crystal	symmetry	case	theory	remark	result
reaction Ir(EtCp)(chd)* → Ir(cyclo[CH2CHCHCHCHCH])(EtCp)* + H* on Ir(211)	-	chd: 1,3-cyclohexadiene	harmonic transition-state theory on optB88-vdW//rev-vdW-DF2	the same calculation in rev-vdW-DF2 missed its lab check on barriers; DFT didn't follow the whole path	log10 of the rate constant of the forward reaction in s⁻¹ at 200 °C 11.5; log10 of the rate constant of the forward reaction in s⁻¹ at 300 °C 11.8; log10 of the rate constant of the forward reaction in s⁻¹ at 400 °C 11.9; log10 of the reverse rate constant in s⁻¹ at 300 °C, per site at unit coverages 0.5; log10 of the reactive sticking probability at 300 °C 0.0
aqueous-phase hydrolytic Si–F bond scission facilitated by HF in the SiH2(SiH3)–F cluster representing a halogen-etched Si surface	-	associative attack at 1 molar etchant, with 3 more water molecules included explicitly	LC-ωPBE-D3(BJ)/SMD//B3LYP-D4	this method missed its lab check	free energy of the pre-reaction complex with respect to the isolated reactants at 25 °C 27.9 kJ mol⁻¹; Gibbs energy of the addition intermediate at 25 °C measured from the isolated reactants 30.9 kJ mol⁻¹; Gibbs free energy ΔG at 25 °C of the second transition state, involving cleavage of the Si–F bond and 2 hydrogen transfers, referenced to infinitely separated reactants 56.8 kJ mol⁻¹; Gibbs free energy change from the separated reactants to the product complex at 25 °C 38.5 kJ mol⁻¹
Ni	-	ruthenium–vacancy pair (Ru_Ni–V_Ni), in the lowest-energy configuration along its migration path	DFT (PBEsol)	a rival form or path lies close; the same calculation in RPBE missed its lab check	relaxation volume 0.3 Å3
trigonal Pd2Al3	P-3m1, #164	D513 structure, in tension along [0001], other stresses relaxed	DFT (r2SCAN)	-	lateral strain normal to both the tensile axis and [2-1-10] at 15% elongation -3.9 %; lateral strain normal to both the tensile axis and [2-1-10] at 17.5% elongation -4.6 %; lateral strain normal to both the tensile axis and [2-1-10] at 20% elongation -5.3 %; lateral strain normal to both the tensile axis and [2-1-10] at 22.5% elongation -5.9 %